1. Ni₃SnSe₂S₂ (C2): HSE06 calculated band gap 0.2 eV
2. MgPd₄Zn₃ intermetallic (P4/mmm): r2SCAN mean atomic volume 14 Å³ per atom
3. CaMg₂Ga₂ intermetallic (C2/m): r2SCAN unscreened plasma frequency 4.72 eV, root-mean-square Fermi velocity 7.11 ×10⁵ m/s, ρλ 16.3 ×10⁻¹⁶ Ω m², ω_p,min 4.61 eV, ω_p,max 4.89 eV, product of resistivity and electron mean free path along the most favourable axis 14.6 ×10⁻¹⁶ Ω m²
4. Sr₂Zn₄Ge₃Bi (P4̄m2): r2SCAN shear modulus of elasticity 25.3 GPa, Young modulus 66.4 GPa, Poisson's ratio ν 0.31, mass per unit volume 6.50 g/cm3, bulk modulus (K) 59.3 GPa, universal elastic anisotropy index 0.66
5. Ca2Pt6SiB (R-3m): r2SCAN imaginary dielectric function ε_2 (interband only) at 3 eV 11, imaginary dielectric function ε_2 (interband only) at 5 eV 5.8
6. strontium calcium bismuth nitride (SrCa₂BiN) (P4/mmm): r²SCAN+rVV10 average partial charge on strontium by Bader partitioning 1.34 e, average partial charge on calcium by Bader partitioning 1.39 e, average partial charge on bismuth by Bader partitioning -2.05 e, average partial charge on nitrogen by Bader partitioning -2.06 e
7. Hf₂Ni₃Rh₃ intermetallic (Pmmm): r2SCAN stiffness matrix element C11 318 GPa, stiffness matrix element C12 145 GPa, stiffness matrix element C13 177 GPa, stiffness matrix element C22 305 GPa, stiffness matrix element C23 163 GPa, stiffness matrix element C33 317 GPa
8. Nb₂Pd₈In intermetallic (C2/m): r2SCAN Nb–Pd nearest-neighbor distance 2.66 Å, Pd–In nearest-neighbor distance 2.79 Å
9. yttrium copper oxide (Y₂Cu₂O₅) (Pnma): r2SCAN hole effective mass along a 2.3 mₑ, effective mass of holes in the b direction 22 mₑ, m*_h,∥c 47 mₑ
10. Zr₄PdCu₃ intermetallic (Cm): r2SCAN color coordinate L* 79, CIELAB red-green coordinate a* 3, CIELAB b* 11, metric chroma C*_ab 11
11. barium iron iodide (BaFe₂I₈) (C2/m): r²SCAN+U+rVV10 effective mass of electrons along the crystallographic b axis 1.3 mₑ, electron effective mass in a direction tilted 15 degrees from the a axis 4.5 mₑ, effective electron mass at 15° to the ab-plane normal 18 mₑ
12. Zr₄InSbN₂ (P6̄m2), 121Sb Mössbauer spectrum: r2SCAN Sb Mössbauer shift δ (w.r.t. InSb) 0.84 mm/s, antimony nuclear quadrupole coupling e²Qq 5.00 mm/s, principal component of the electric field gradient at the antimony site -11.4 ×10²¹ V/m², asymmetry parameter of the electric field gradient at Sb 0.00